Simulation summary

With MACE-MPA-0 (machine-learned potential), we obtain for LaScO3 (C2/m) a polycrystalline shear modulus in the Voigt-Reuss-Hill approximation of 47.28 GPa, a modulus of elasticity (Hill average) of 124.0 GPa, a Poisson's ratio (Hill) of 0.311, a longitudinal wave velocity of the polycrystalline aggregate of 6.100 km s⁻¹, an aggregate shear-wave velocity V_S of 3.194 km s⁻¹ and an elastic Debye temperature θ_D of 416.8 K.
With PET-OMat-S (machine-learned potential), we obtain for Y3Sc4GaN8 (Pm) a polycrystalline shear modulus in the Voigt-Reuss-Hill approximation of 92.09 GPa, a modulus of elasticity (Hill average) of 232.2 GPa, a Poisson's ratio (Hill) of 0.261, a longitudinal wave velocity of the polycrystalline aggregate of 7.428 km s⁻¹, an aggregate shear-wave velocity V_S of 4.227 km s⁻¹ and an elastic Debye temperature θ_D of 600.3 K.
With PBEsol, we obtain for Pt2NCl (P-4m2) a polycrystalline shear modulus in the Voigt-Reuss-Hill approximation of 28.86 GPa, a modulus of elasticity (Hill average) of 81.32 GPa, a C11 of 197.9 GPa, a C12 of 91.14 GPa, a C13 of 136.3 GPa and a C33 of 261.1 GPa.
Calculations on Hf2WC3 (I4/mmm) with PET-OMat-S (machine-learned potential) yield a polycrystalline shear modulus in the Voigt-Reuss-Hill approximation of 178.4 GPa, a modulus of elasticity (Hill average) of 435.1 GPa, a C11 of 479.3 GPa, a C12 of 183.0 GPa, a C13 of 103.5 GPa and a C33 of 589.5 GPa.
With rigid-ion Morse (force field), we obtain for Li2Ba2Mg2O5 (P-3m1) a polycrystalline shear modulus in the Voigt-Reuss-Hill approximation of 32.99 GPa, a modulus of elasticity (Hill average) of 88.76 GPa, a C11 of 115.7 GPa, a C12 of 87.43 GPa, a C13 of 68.04 GPa and a C33 of 192.9 GPa.
With PBE, we obtain for zinc-blende AlP (F-43m) (on the lattice of GaP) a polycrystalline shear modulus in the Voigt-Reuss-Hill approximation of 47.32 GPa, a modulus of elasticity (Hill average) of 118.6 GPa, a C11 of 123.2 GPa, a C12 of 58.41 GPa and a C44 of 61.00 GPa.
With SevenNet-l3i5 (machine-learned potential), we obtain for NaMn2InS4 (I-42m) a polycrystalline shear modulus in the Voigt-Reuss-Hill approximation of 11.25 GPa, a modulus of elasticity (Hill average) of 31.26 GPa, a Poisson's ratio (Hill) of 0.390, a longitudinal wave velocity of the polycrystalline aggregate of 4.412 km s⁻¹, an aggregate shear-wave velocity V_S of 1.875 km s⁻¹ and an elastic Debye temperature θ_D of 217.6 K.
With PBEsol, we obtain for TiO2 (titania) (Fm-3m) (at the lattice parameters of HfO2) a polycrystalline shear modulus in the Voigt-Reuss-Hill approximation of 46.19 GPa, a modulus of elasticity (Hill average) of 124.4 GPa, a C11 of 417.7 GPa, a C12 of -6.36 GPa and a C44 of 3.37 GPa. As measured, unstrained TiO2 (phase not stated) has a Young's modulus of 280 GPa (typical, dense ceramic). As measured, unstrained TiO2 (rutile, P42/mnm) has a shear modulus of 115 GPa.
Calculations on HfWGeSiO8 (P-1) with PET-MAD-S 1.6 (machine-learned potential) yield a polycrystalline shear modulus in the Voigt-Reuss-Hill approximation of 151.7 GPa, a modulus of elasticity (Hill average) of 381.6 GPa, a Poisson's ratio (Hill) of 0.258, a longitudinal wave velocity of the polycrystalline aggregate of 7.586 km s⁻¹, an aggregate shear-wave velocity V_S of 4.332 km s⁻¹ and an elastic Debye temperature θ_D of 662.6 K.
With MACE-MPA-0 (machine-learned potential), we obtain for Sc2BiO4Br (P4/mmm) a polycrystalline shear modulus in the Voigt-Reuss-Hill approximation of 26.24 GPa, a modulus of elasticity (Hill average) of 71.22 GPa, a C11 of 151.6 GPa, a C12 of 83.65 GPa, a C13 of 41.24 GPa and a C33 of 125.5 GPa.
With PBEsol, we obtain for Sc2InN3 (I4/mmm) a polycrystalline shear modulus in the Voigt-Reuss-Hill approximation of 131.9 GPa, a modulus of elasticity (Hill average) of 324.2 GPa, a C11 of 398.7 GPa, a C12 of 85.63 GPa and a C13 of 122.6 GPa.
With PET-OMat-S (machine-learned potential), we obtain for RhNi5Cu2Al8 (Cmmm) a polycrystalline shear modulus in the Voigt-Reuss-Hill approximation of 65.37 GPa, a modulus of elasticity (Hill average) of 171.4 GPa, a Poisson's ratio (Hill) of 0.311, a longitudinal wave velocity of the polycrystalline aggregate of 6.234 km s⁻¹, an aggregate shear-wave velocity V_S of 3.265 km s⁻¹ and an elastic Debye temperature θ_D of 468.4 K.